CuAuZr [P6̄m2], (112̄0) face, thickness t = 8.9 Å / HISS (remark: doubtful: it includes the strain energy of another functional's geometry) / surface energy: 1.98 J/m2
Fe2CoNi [Pmmm] / r2SCAN meta-GGA / theoretical band gap: 0.00 eV
Cu3Sn [P63/mmc], Ga substituting for Cu, 1 in 18 / SG4 / density of states within about 0.4 eV of the Fermi level: 0.252 states/eV per atom
cubic ZrBaO₃, O-site Si, 8.33% Si doping / HSE06 hybrid DFT (remark: doubtful) / theoretical widest gap near the Fermi level: 1.317 eV; vs measured: undoped ZrBaO3 (cubic perovskite, Pm-3m): band gap 5.3 eV
AlY₄Cl₅ [C2/m], (010) face, thickness t = 3.7 Å / HSE06 hybrid DFT (remark: doubtful: it includes the strain energy of another functional's geometry) / surface energy: 0.51 J/m2
D019 InTi₃ [P6₃/mmc], In-site Zr, 25% Zr doping / GGA-PBEsol / density of states within about 0.4 eV of the Fermi level: 1.240 states/eV per atom
BiNa₂Cs [P3̄m1], neutral Na monovacancy (6-fold site), 32-atom supercell, referenced to the pure elements / PET-OMat-S (machine-learned potential) / formation energy: 1.02 eV
DyNi4Cd [F-43m] / HSE12s (remark: not the ground state) / density of states within about 0.4 eV of the Fermi level: 0.815 states/eV per atom / spin polarisation near the Fermi level: -59.38 % / largest spin moment on one atom: 4.440 μB